Calculated properties

transition-state theory on rev-vdW-DF2 on r²SCAN+rVV10 geometries run on GeO2 glass, one HF molecule (remark: not checked against measurements; a learned potential made the glass; uncertain by an order of magnitude or more; a real film may be far more permeable; in some cells a lower path may be missing, or the gas reacts beyond the saddle, or one of the path's saddles is unconfirmed, so the barrier may be too low) finished: median log10 gas permeability over 5 cells (mol·m⁻¹·s⁻¹·Pa⁻¹, dilute limit, 200 °C) = -15.2, median log10 gas permeability over 5 cells (mol·m⁻¹·s⁻¹·Pa⁻¹, dilute limit, 400 °C) = -15.1
r²SCAN+rVV10 run on clean β-Si3N4(0001) surface, C atom (bonded to 3 H and C; 1.9 Å above the adsorbate-free surface's top heavy atom; one of 2 alike) of intact adsorbed SiH3(NiPr2), coverage 0.67 × 10¹⁴ cm⁻² (remark: the surface is metastable, as it has a lower form; at best metastable, as a reacted form is lower) finished: smallest bonded C–H distance = 1.09 angstrom, maximum C–H bond length = 1.12 angstrom, bond distance R(C–C) = 1.53 angstrom
RPBE//r²SCAN+rVV10 run on periodic bulk crystal of ZrF4 in C2/c, etch reaction ZrF4(s) + 4 iPrOH(g) → Zr(OiPr)4(g) + 4 HF(g) (remark: only r2SCAN+rVV10 has a lab check's verdict) finished: net reaction energy per atom removed = 2.59 eV
optB86b-vdW on r²SCAN geometries run on Hf in P63/mmc, Li migration by the interstitial mechanism (remark: not checked against measurements; activation energies built on it missed their lab check) finished: migration energy along [001] = 0.20 eV, barrier to long-range 3D migration = 0.60 eV
r²SCAN+rVV10 run on Nb/o-Hf0.5Zr0.5O2/Nb stack in short circuit ((001)-oriented Pca2_1 film, (110)-oriented metal), 8 cation planes thick, ordered alloy, bcc Nb strained to fit the film, abrupt single-domain model, polarization counted from cubic fluorite, polarized from bottom to top, with one O moved from the film's outermost layer into the electrode at the top interface, one per 79 Å², neutral cell (remark: not checked against measurements) finished: distance from the vacancy to the nearest Zr atom after relaxation = 2.34 angstrom, distance from the vacancy to the nearest O atom after relaxation = 2.53 angstrom, distance from the vacancy to the nearest Nb atom after relaxation = 2.09 angstrom, distance from the vacancy to the nearest Hf atom after relaxation = 2.17 angstrom, relaxed nearest-neighbour distance from the displaced O to Nb = 2.08 angstrom
HSE06 run on cubic diamond (C), nearest-neighbor Be_C–Ge_C pair, charge -1, spin 1/2, about C3v symmetry, nucleus: C with 4 C at 1.53 to 1.56 Å, 3.77 Å from the atom with the most spin, mean of 3 alike finished: A_iso(¹³C) = 19.2 MHz, axial component b of the carbon-13 hyperfine tensor (A∥ = a + 2b) = 2.95 MHz, atomic spin population (Voronoi partitioning) = 0.025 electrons, s-projected spin magnetization within the atom's PAW sphere = 0.003 electrons, p contribution to the site's PAW-sphere spin magnetisation = 0.010 electrons
PBEsol on rescaled r²SCAN geometries run on TiSi in Pnma, Br trapped at a vacancy of Ti (remark: not checked against measurements; the lowest interstitial has a host atom off its site, which may take a high barrier to reach; in the undisturbed crystal it would dissolve less, bind to vacancies more strongly and perhaps move faster; the small cell strains the interstitial, raising its energy) finished: log10 of the vacancy concentration per host atom required to trap 50% of the Br at 100 °C = -64.2, log10 of the vacancy concentration per host atom required to trap 50% of the Br at 400 °C = -35.6, log10 of the vacancy concentration per host atom required to trap 50% of the Br at 800 °C = -22.3
rev-vdW-DF2 run on Ni(CO)4 adsorbed on the mixed nickel/silicon-terminated (111) face of NiSi already covered with 2.6 N(CH3)2 species per square nanometer, simulation cell of 1.16 nm² in the surface plane (remark: this method missed its lab check on clean surfaces) finished: adsorption energy, with more negative values meaning stronger binding = -0.32 eV